Calculated properties

- monolayer α-In2Se3 (octahedral In down) on 1T-TaSe2: r2SCAN+rVV10 with HSE06 band edges (remark: this method failed a lab check: a barrier's change between two contacts, against spectra) electron barrier height -0.115 eV, hole barrier height 1.653 eV
- P63/mmc SrIn2P2(0001) on P-3m1 Rb2PtC2(11-20): r2SCAN+rVV10 work of separation 1.05 J/m2, shortest interatomic distance across the interface 2.44 angstrom, interface dipole 2.38 eV
- Pm3̄m TmMg(100)/C2/c NdB₃O₆(101̄) contact: r2SCAN+rVV10 with HSE06 band edges (remark: this method failed a lab check: a barrier's change between two metals on one substrate; 4f levels left out) electron barrier height 2.23 eV, hole barrier height 5.22 eV
- Pnma IrSi(010)/I4̄2d ZnSiAs₂(101) contact: r2SCAN+rVV10 with HSE06 band edges (remark: this method failed a lab check: a barrier's change between two metals on one substrate) electron barrier height 1.17 eV, hole barrier height 0.53 eV
- ErAu₂/Si(100) Schottky junction: r2SCAN with HSE06 band edges (remark: this method failed its lab check; 4f levels left out) electron barrier height -0.01 eV, hole barrier height 1.13 eV
- TiSi₂/Si(111) Schottky junction, with segregated Be: r2SCAN with HSE06 band edges (remark: this method failed its lab check) electron barrier height 0.60 eV, hole barrier height 0.52 eV
- Mo0.5W0.5Se2 on MgAl2Se4: HSE06 with r2SCAN's spin-orbit shift calculated energy gap of MgAl₂Se₄ 2.101 eV, calculated energy gap of Mo₀.₅W₀.₅Se₂ 1.759 eV
- Im3̄m Nb(100)/Pna2₁ ZnGeN₂(010) contact: r2SCAN+rVV10 with HSE06 band edges (remark: this method failed a lab check: a barrier's change between two metals on one substrate) electron barrier height 0.91 eV, hole barrier height 2.35 eV